Computed values

Crystal  Case  Method  Remark  Result
amorphous InGaZnO_x (In/Ga/Zn molar ratio 1/4/1)  In atom (neighbours O at 2.08, 2.10, 2.12, 2.18, 2.21 and 2.51 Å; nearest metal Ga at 2.80 Å; 2.24 Å from the defect) at an O vacancy (charge +1; the missing O was bonded to 1 In and 2 Ga; nearest metals Ga at 1.5 Å, Ga at 1.8 Å, In at 2.2 Å, Ga at 3.4 Å and In at 3.4 Å)  HSE06 on r2SCAN geometries  a learned potential made the glass; this form is never the stable one in HSE06  s-projected atomic spin population (PAW sphere) -0.002 electrons; on-site p spin magnetisation within the PAW radius -0.002 electrons; spin-up minus spin-down d occupation in the atom's PAW sphere 0.001 electrons
amorphous InGaZnO_x (In/Ga/Zn molar ratio 1/3/2)  O atom (neighbours Ga at 1.83 Å (which has 3 O), In at 2.07 Å (5 O), In at 2.28 Å (6 O); 3.05 Å from the defect) at an O vacancy (charge +1; the missing O was bonded to 1 In and 2 Ga; nearest metals Ga at 1.8 Å, Ga at 1.8 Å, In at 2.5 Å, Ga at 3.0 Å and Zn at 3.2 Å)  r2SCAN  a learned potential made the glass; this form is never the stable one in HSE06  s-projected atomic spin population (PAW sphere) 0.004 electrons; on-site p spin magnetisation within the PAW radius 0.073 electrons
InGaZnO4 in the amorphous state  In atom (neighbours O at 2.11, 2.11, 2.13, 2.14 and 2.14 Å; nearest metal Ga at 2.98 Å; 2.37 Å from the defect) at an O vacancy (charge +1; the missing O was bonded to 3 In and 1 Zn; nearest metals In at 2.1 Å, In at 2.3 Å, In at 2.4 Å, Zn at 2.4 Å and Zn at 3.0 Å)  r2SCAN  a learned potential made the glass; it may ionize in a larger cell; this form is never the stable one in HSE06  s-projected atomic spin population (PAW sphere) 0.009 electrons; on-site p spin magnetisation within the PAW radius 0.005 electrons; spin-up minus spin-down d occupation in the atom's PAW sphere 0.004 electrons
amorphous Ga-Zn oxide (Ga:Zn = 1:2)  Zn atom (neighbours O at 1.98, 1.98, 2.02 and 2.36 Å; nearest metal Zn at 2.81 Å; 1.38 Å from the defect) at an O vacancy (charge +1; the missing O was bonded to 1 Ga and 2 Zn; nearest metals Zn at 1.4 Å, Ga at 1.8 Å, Zn at 3.0 Å, Zn at 3.3 Å and Ga at 3.4 Å)  HSE06 on r2SCAN geometries  a learned potential made the glass; this form is never the stable one in HSE06  s-projected atomic spin population (PAW sphere) 0.017 electrons; on-site p spin magnetisation within the PAW radius 0.025 electrons; spin-up minus spin-down d occupation in the atom's PAW sphere 0.018 electrons